Computed values

r²SCAN, from the Fermi surface predicts that Mo1 Ta1 (P4/nmm) has an average plasma frequency ω_p of 7.43 eV.